When ilmenite-type LiNbO$_3$ is calculated with rSCAN (remark: doubtful: it includes the strain energy of another functional's geometry), the total-energy difference E − E_R$\bar{3}$c is 4.20 meV atom⁻¹.